Formula	Symmetry	System	Method	Remark	Result
bare NiSi(010), in the setting Pnma, whose b is the shortest axis	-	O atom (bonded to O, and to Si of the surface; one of 2 alike) of intact adsorbed O2, coverage 0.89 per nm²	r2SCAN on r2SCAN+rVV10 geometries	the thin slab distorts; the surface is metastable, as it has a lower form; at best metastable, as a reacted form is lower	Bader charge on O in the ground state -0.83 e; q_Bader(O) with the core hole (hole charge included) -0.60 e; increase in the adsorbate's Bader electron population with the core hole (an overestimate of the charge transfer) 0.81; spread of the O 1s initial-state shifts across like atoms (highest minus lowest) 0.15 eV
amorphous In-Ga-Zn oxide (In:Ga:Zn = 2:1:2)	-	O atom (bonded to 2 In, 1 Ga and 1 Zn; 3.04 Å from the defect) at an O vacancy (charge 0; the missing O was bonded to 3 In and 1 Ga; nearest metals Ga at 1.6 Å, In at 1.9 Å, In at 2.4 Å, In at 2.4 Å and Ga at 3.5 Å)	HSE06 on r2SCAN geometries	such values missed their lab check; a learned potential made the glass	¹⁷O quadrupole coupling constant (C_Q) 3.01 MHz
rhodium (Rh)	Fm-3m, No. 225	kink in a close-packed, triangular-microfaceted step of type B bounding the (111) terrace, vicinal model: unreconstructed (9 11 5), interkink distance = 6.7 Å, terrace width = 7.7 Å, Rh site average for coordination 9 within 3.20 Å	PBEsol	-	displacement Δz from the ideal bulk site along the outward normal of the vicinal surface -0.05 angstrom; average relative bond-length change Δd/d_bulk -0.9 %; εd − EF (occupied states only) -2.63 eV
purple plague (AuAl2)	Fm-3m, No. 225	bound N–vacancy pair, with the vacancy on the Al site,, N adjacent to 4 Al, after one Au hops from its regular site into the Al vacancy	r2SCAN+rVV10 on rescaled r2SCAN geometries	not checked against measurements	Eb of interstitial N to the vacancy (no ZPE, Eb > 0 for attraction) 1.42 eV; trapping energy of interstitial nitrogen at the vacancy (positive if trapping is favourable, including r2SCAN zero-point energy) 1.42 eV
In-Ga-Zn oxide (amorphous, 4:1:1 metal atomic ratio)	-	In atom (bonded to 5 O; 3.49 Å from the defect) at an O vacancy holding one H (charge +1; as H on metal; the missing O was bonded to 2 In, 1 Ga and 1 Zn; nearest metals In at 2.1 Å, Ga at 2.1 Å, In at 2.2 Å, Zn at 2.4 Å and Zn at 3.4 Å)	r2SCAN	such values missed their lab check, which had only other elements; a learned potential made the glass	¹¹⁵In quadrupolar coupling constant C_Q -191 MHz; quadrupole asymmetry parameter η 0.85
4H-silicon carbide	-	C vacancy, ground-state structure at each charge state q	DD-r2SCAN	not checked against measurements	lowest principal elastic dipole moment at charge 0 (positive sign: defect expands the lattice) -13.3 eV; intermediate eigenvalue of the elastic dipole tensor in charge state 0 (positive for lattice expansion) -8.8 eV; largest eigenvalue of the defect force-dipole tensor at charge 0 (positive when the defect expands the lattice) 14.1 eV
hydrogen-covered InP(001)-(2×2) surface	-	reaction GaCl(g) → GaCl* (adsorption of a growth species), one H on each dimer, 1.39 nm² cell	HSE06-D3(BJ)//r2SCAN+rVV10	its k-points omit Γ, so the gap may be too wide	computed gap of the thin slab with its surface states (before adsorption) 1.90 eV; highest occupied level of the slab (before adsorption, relative to vacuum) -5.30 eV; lowest unoccupied level of the slab (before adsorption, relative to vacuum) -3.40 eV; computed gap of the thin slab with its surface states (with the molecule adsorbed) 1.98 eV; highest occupied level of the slab (with the molecule adsorbed, relative to vacuum) -5.34 eV; lowest unoccupied level of the slab (with the molecule adsorbed, relative to vacuum) -3.36 eV
In-Ga-Zn oxide (amorphous, 5:1:6 metal atomic ratio)	-	In atom (bonded to 6 O; 3.87 Å from the defect) at interstitial H (charge -1; as H on metal; nearest metals Zn at 1.7 Å, Zn at 1.8 Å, In at 2.6 Å, In at 2.9 Å and Ga at 3.0 Å)	r2SCAN	not checked against measurements; a learned potential made the glass; usually not the lowest form at this charge; without the cell's charged background, about 0.2 eV higher per unit of positive charge; with the core hole its sign may differ	initial-state In 1s binding energy relative to the average for indium in the defect-free film -0.32 eV; defect-induced initial-state shift in the In 1s binding energy of the same atom 0.20 eV